First-principles data

Ba6RhN2Br3 (C2/m)
functional: r²SCAN+rVV10
electron effective mass: 1.80 electron masses

KF·2H2O (Pmc21)
functional: r²SCAN+rVV10
electron effective mass: 0.57 electron masses

AsOF (Cc)
functional: r²SCAN+rVV10
electron effective mass: 0.93 electron masses

Li2MnSnS4 (lithium manganese tin sulfide) (Pc)
functional: r2SCAN meta-GGA
electron effective mass: 1.70 electron masses